Calculated properties

* NbPd2 [Immm], +2% axial strain in the [100] direction: r2SCAN volume 16 Å³/atom
* CoPtPdNi5 [P4/mmm], +1% axial strain in the [110] direction: PBEsol volume 12 Å³/atom
* SrCoZn3 [Pm-3m], external pressure of 15 GPa: mBEEF volume 17 Å³/atom
* Sb2InSn [P4/mmm], -3% (001) biaxial strain: PBEsol volume 26 Å³/atom
* CsInHgSe2 [Cmme]: MACE-MPA-0 (machine-learned potential) volume 40 Å³/atom
* Ti2W10Al3Cu [Fmm2], +1.5% biaxial strain in the (001) plane: EAM (force field) volume 17 Å³/atom
* Ca3NbFe2S9 [P-3m1]: PBEsol volume 20 Å³/atom
* FeCu7 [I4/mmm]: PET-OMat-S (machine-learned potential) volume 12 Å³/atom
* Ag9Cu [P4/m], +3% biaxial strain in the (100) plane: PET-OMAD-S (machine-learned potential) volume 16 Å³/atom
* Ca4MgSe5 [R-3m]: r2SCAN volume 25 Å³/atom
* RuNiAl [P3m1]: PBEsol volume 13 Å³/atom
* Pd12CoSn3 [P4/mmm]: MACE-MPA-0 (machine-learned potential) volume 16 Å³/atom
* GaAl4B3As8 [Cm]: r2SCAN volume 19 Å³/atom
* Sr2AgCuS2F2 [P-4m2]: AM05 volume 17 Å³/atom
* Ta2Nb3Au [Cmmm]: PBEsol volume 17 Å³/atom
* Sc2Se2Te [R3m]: LDA volume 24 Å³/atom